First-principles data

Q: What does r2SCAN+rVV10 give for C20Sb3O2F5 (P-1)?
A: The bulk modulus is 82 GPa.